hydroxylated α-cristobalite SiO2(101) (4.9 OH/nm², single silanols), etch step (*O)3Si(OH) + H2O(g) + NH3(g) → (*O)2Si(OH)2 + *OH + NH3(g) (H2O breaking the Si-O back bond, with NH3 as the proton's relay), 1.63 nm² supercell
functional: HSE06-D3(BJ)//r2SCAN+rVV10 with a ωB97M-V cluster correction
remark: r2SCAN+rVV10 missed its lab check on barriers; a better way to the gas may need less
overall energy barrier (largest increase from any state to a subsequent one, including desorption): 1.47 eV

Al(CH3)2* dissociation into Al(CH3)* and CH3* on the Al/Ni-terminated NiAl(110) surface
functional: rev-vdW-DF2
remark: this method missed its lab check
Ea from the adsorbed reactant: 0.42 eV

atomic O adsorbed on Ru(0001), with a full layer of H in fcc hollows, coverage 0.99 per nm²
functional: vdW-DF2
remark: not checked against measurements; at best metastable, as a reacted form is lower in r2SCAN+rVV10; a bond of the surface opens
adsorption energy, negative when adsorption is favourable: -3.77 eV
E(adsorbate/surface) − E(surface) − ½E(O2): -1.07 eV

amorphous InGaZnO4, nearest metal to an H on metal at an O vacancy holding two H (charge 0)
functional: r2SCAN ΔSCF
remark: not checked against measurements; a learned potential made the glass; some sites include a lasting rearrangement of the glass
mean shift in Ga 2p core-electron binding energy (ΔCEBE) across 7 sites where the atom is gallium, measured from that element's average in the defect-free film: 0.08 eV
lowest Ga 2p chemical shift from the mean gallium binding energy in the defect-free film (7 sites where the atom is gallium): -0.29 eV
Eb(Ga 2p, highest of 7 Ga sites) − Eb(Ga 2p, defect-free film mean): 0.27 eV
1σ width of the Ga 2p core-level shift (CLS) distribution for the 7 sites where that species is Ga: 0.20 eV
mean shift in In 3d core-electron binding energy (ΔCEBE) across 8 sites where the atom is indium, measured from that element's average in the defect-free film: 0.04 eV
lowest In 3d chemical shift from the mean indium binding energy in the defect-free film (8 sites where the atom is indium): -0.22 eV

V_O near the a-SiO2/a-InGaZnO4 interface, model 2, 0.5 angstroms inside the SiO2 (amorphous) from interface 2
functional: TASK
remark: one site in one model; includes a wider rearrangement of the stack; the same calculation in HSE06 missed its lab check
(+2/0) charge transition level above the VBM of amorphous InGaZnO4: 1.59 eV

β-Si3N4, carbon in an interstitial position, charge +4, Cs symmetry, local vibrational mode: the highest of 2, mainly a stretch of N-C
functional: r²SCAN
harmonic isotopic shift Δν relative to ¹²C on ¹³C labeling of the defect's C atom: -37.3 cm-1
change in harmonic vibrational frequency upon ¹⁵N labeling of one ¹⁴N located 1.33 Å from the C of the defect: -11.9 cm-1

wurtzite GaN with In on 33.3% of the cation sites, stress-free, one quasi-random Ga32In16N48 cell
functional: r2SCAN+rVV10
mean Z* of Ga normal to the c axis: 2.69 e
average cc component of the Born effective charge tensor of Ga: 2.82 e
mean Z* of In normal to the c axis: 2.78 e
average cc component of the Born effective charge tensor of In: 2.96 e
mean Z* of N normal to the c axis: -2.72 e
average cc component of the Born effective charge tensor of N: -2.86 e

otherwise hydrogen-covered silicon (110) face, band of the symmetric As-H stretch of AsH2 bonded to Si (mixed with the Si-H stretch of SiH bonded to three Si; one mode per cell) at the reacting site after the step AsH3(g) → AsH2* + H* (at two bonded surface atoms (bare Si and bare Si)), 1.3 nm² supercell
functional: rev-vdW-DF2
remark: not checked against measurements; the product may have lower forms
IIR per cell (E ⊥ surface): 0.0 km/mol

hydroxylated hexagonal La2O3(0001), with 10.0 OH per nm², surface O atom (bonded to 6 La; 3.2 Å below the surface's top heavy atom; one of 2 alike)
functional: r2SCAN on r2SCAN+rVV10 geometries
remark: one of several forms of this termination; the surface is metastable, as it has a lower form; a little less sure, as it converged slowly
final-state partial charge on O from Bader analysis, including the charge of the core hole: -0.86 e

an isolated pair of neutral C and Re atoms, lowest electronic state found, relative to the separate atoms
functional: scalar-relativistic CCSD(T)
remark: not checked against measurements
interaction energy at a separation of 0.2 Å: 7127.3 eV
interaction energy at a separation of 0.25 Å: 4349.7 eV
interaction energy at a separation of 0.3 Å: 2838.7 eV
interaction energy at a separation of 0.35 Å: 1914.9 eV
interaction energy at a separation of 0.4 Å: 1323.6 eV
interaction energy at a separation of 0.45 Å: 939.2 eV

gas-phase ion-pair formation e⁻ + Si(nPr)Cl2 → SiCl2⁻ + nPr⁺ (rearranged) + e⁻
functional: CCSD(T)//ωB97X-D3(BJ)
remark: not checked against measurements
thermochemical threshold Eth(0 K): 8.03 eV

loss of one H atom from adsorbed SiH4 to the Mo(110) surface, leaving SiH3* and H*, at an oxygen precoverage of 10.7 atoms per nm², 1.12 nm² surface supercell
functional: r2SCAN+rVV10//rev-vdW-DF2
remark: not checked against measurements; an adsorbed state may be short-lived; it may split as it lands; the layer rearranges into a lower form than its reference; the layer rearranges into a higher form than its reference, and a lower one may exist; the layer has a lower arrangement that the search missed
reaction energy with each species adsorbed separately: -1.21 eV

polar orthorhombic (Pca21) HfO2, (011) film at +3% biaxial strain
functional: r²SCAN
remark: not checked against measurements
unit-cell parameter a: 5.404 angstrom
b: 5.046 angstrom
c-axis length: 5.096 angstrom

dissociative attachment process e + CHFBrI → F⁻ + CHBrI in the gas phase
functional: ωB97M-V//ωB97X-D3(BJ)
remark: not checked against measurements
thermochemical threshold Eth(0 K): 1.22 eV

intermetallic IrAl (Pm-3m, #221), antisite iridium on the aluminum sublattice
functional: RPBE + defect scattering theory
remark: not checked against measurements; may not be converged with the cell's size; spin-orbit coupling would change it
dilute-limit defect resistivity per at.%: 32.1 μΩ cm per at.%

HF-induced Si–O scission of Si(NH2)(OH)2-OSiH3 (SiON cluster model) in water, associative attack at 1 molar etchant, with 3 more water molecules included explicitly
functional: ωB97M-V/SMD//B3LYP-D4
remark: this method missed its lab check; probably overstates the barrier, as another protonated group would leave first
free energy of activation ΔG_act (25 °C, max. rise from reactants or any prior minimum): 75.5 kJ mol⁻¹
per-bond log10 TST rate (rate in s⁻¹) for 1 M etchant at T = 25 °C: -0.4
Eyring log(k2/M⁻¹ s⁻¹) per bond at 25 °C and infinite dilution: 7.3

I-transfer step from adsorbed Al(CH3)2I to the Cu(111) surface, Al(CH3)2I* → Al(CH3)2* + I*
functional: RPBE//rev-vdW-DF2
remark: no saddle was found on the path
energy of the highest point on the proposed path relative to the adsorbed reactant: 0.06 eV
apparent activation energy along the proposed path, relative to the reactant in the gas phase: -0.42 eV

vanadium nitride (V2N) (P-31m, #162), copper substitutional on vanadium, chemical potentials bounded by the elemental phases or spontaneous vacancy formation, competing compounds not considered
functional: r²SCAN
remark: not checked against measurements
solution energy of Cu under V-rich conditions, relative to bulk Cu: 2.76 eV
solution energy of Cu under N-rich conditions, relative to bulk Cu: 1.12 eV

the reaction Ti(CH3)(Cp)* → Ti(Cp)* + CH3* on Al-terminated Al3Ti(110)
functional: harmonic transition-state theory on RPBE//rev-vdW-DF2
log10 kf(200 °C) in s⁻¹: 11.3
log10 kf(300 °C) in s⁻¹: 11.5
log10 kf(400 °C) in s⁻¹: 11.7
300 °C reverse rate constant per site at unit coverages, log10(k/s⁻¹): 6.0

a-In–Ga–Zn–O with cation ratio In:Ga:Zn = 1:1:4, O atom (bonded to 2 Ga and 1 Zn; 2.80 Å from the defect) at an O vacancy holding two H (charge 0; as two H on metals; the missing O was bonded to 1 Ga and 2 Zn; nearest metals Zn at 1.8 Å, Zn at 1.9 Å, Ga at 2.4 Å, Zn at 3.3 Å and Ga at 3.3 Å)
functional: LAK on r2SCAN geometries
remark: such values missed their lab check; a learned potential made the glass
C_Q (e²qQ/h) of ¹⁷O: 4.43 MHz

intralayer interstitial Si in free-standing monolayer WS2 (2H phase)
functional: rev-vdW-DF2
stable charge state at midgap Fermi level: 0.00 e

a 2-atom Rh cluster on bare α-Al2O3(0001), lowest form found, unreacted with the surface
functional: GGA-PBEsol
remark: the same calculation in r2SCAN+rVV10 missed its lab check; the flat form isn't level
per-atom dissociation energy of the supported cluster into isolated adatoms: 0.80 eV
energy to remove one atom from the cluster as an isolated adatom: 1.61 eV
energy per atom relative to the bulk metal: 3.40 eV
cohesive energy per atom of the adsorbed cluster, including its bonding to the surface, vs. free atoms (positive = bound): 3.27 eV

1.85 at.% C-substituted Ge (Fd-3m, impurity density 8.1×10²⁰ cm⁻³), periodic dopants in the neutral charge state, undoped r2SCAN lattice vectors, spin-orbit effects omitted, bottom of the conduction band taken at L
functional: HSE06 on r2SCAN geometries
remark: not checked against measurements; the doped cell is a semimetal
energy shift on doping of the lowest component of the split conduction band minimum: -0.207 eV
fraction of conduction-band-edge spectral weight in the lowest of the split levels: 77 %
doping-induced shift of the second-lowest level of the split conduction band edge: 0.437 eV
unfolded spectral weight of the second-lowest component of the split conduction band minimum: 22 %

CH3CHCH2 surface species on a NbSi2(10-12) slab with silicon termination
functional: rev-vdW-DF2
shortest adsorbate-to-substrate C–Si bond distance: 1.95 angstrom
shortest adsorbate-to-substrate H–Nb bond distance: 2.24 angstrom
max. C-H bond length (adsorbate): 1.14 angstrom
maximum C–C bond distance in the adsorbate: 1.55 angstrom

BaCeO3 in its perovskite form, monodomain Pnma crystal, T = 0 K, strain clamped at the stress-free state, pseudocubic axes with a ≤ b ≤ c
functional: r2SCAN+rVV10 with PBEsol's Born charges and ε∞
εa(0): 27.5
static relative permittivity along the b axis: 27.0
static permittivity parallel to the c axis: 27.0